According to GGA-PBEsol, a HfPd4Au4(100) slab (space group I4/mmm) (8.6 Å film) has a work function φ of 4.79 eV.

According to PBEsol+U, the (001) surface of VO (space group P4/nmm) (8.9 Å film) (remark: doubtful) has a work function φ of 3.05 eV.

At the HSE06 hybrid DFT level, a Co2Al3(101) slab (space group I4/mmm) (8.6 Å film) (remark: doubtful) shows a work function φ of 4.11 eV.

At the GGA-PBEsol level, a (100)-cut slab of Au2InSn (about 8 Å thick ({11-20} on the underlying hexagonal axes), with Bi for the outermost In) shows a work function φ of 4.42 eV.

According to TM, a substitutional Ta impurity at the Zr site (TaZr) (next to 3 S and 3 Se) in a sheet of Zr2TiS3Se3 (1 in 6) has a work function φ of 5.30 eV.

According to HSE06 hybrid DFT, a Hf5N4(100) slab (space group I4/m) (10.6 Å film) has a work function φ of 2.74 eV.

According to SOGGA, a Pt2NiAgAl6(11-20) slab (space group P3m1) (6.3 Å film) has a work function φ of 4.68 eV.

According to GGA-PBEsol, a V2WSi2(100) slab (space group P4/mbm) (16.1 Å film) has a work function φ of 4.70 eV.